Calculated properties

Crystal  Symmetry  System  Theory  Remark  Isotropic ²⁹Si hyperfine parameter A_iso [MHz]  Anisotropic ²⁹Si hyperfine constant b (A∥ = a + 2b) [MHz]
4H-SiC  P63mc, hexagonal  P_Si-Sc_Si, 4H polytype, charge +1, spin 1/2, on the quasi-cubic site of Si and the quasi-cubic site of Si, about C1 symmetry, nucleus: Si with 4 C at 1.86 to 1.88 Å, 1.86 Å from the atom with the most spin  r2SCAN on HSE06 geometries  the isotropic part lacks core polarization  23.8  -1.16
Si  -  point defect Bi_Si, charge 0, spin 1/2, about Td symmetry, nucleus: Si with 4 Si at 2.36 Å, 4.48 Å from the atom with the most spin, mean of 6 alike  HSE06 hybrid DFT  the cell is far too small for this state; the isotropic part lacks core polarization  -24.8  0.10
β-Si3N4  -  B_Si-Hf_Si, charge 0, spin 1/2, about Cs symmetry, nucleus: Si with 4 N at 1.69 to 1.76 Å, 1.76 Å from the atom with the most spin  r2SCAN on HSE06 geometries  the isotropic part lacks core polarization  22.6  0.40